1. Ho₃Os [Pnma, #62]: DFT-r2SCAN elastic constant C11 112 GPa, elastic constant C12 54.6 GPa, elastic constant C13 59.5 GPa, elastic constant C22 111 GPa, elastic constant C23 43.9 GPa, elastic constant C33 104 GPa
2. YbZn₁₃ [Fm3̄c, #226]: DFT-r2SCAN elastic constant C11 182 GPa, elastic constant C12 43.4 GPa, elastic constant C44 40.4 GPa